DFT results

Task: estimate the DFT-HSE06 result for BaAu$_2$Si$_2$ in I4/mmm.
Answer: theoretical band-gap energy 0.00 eV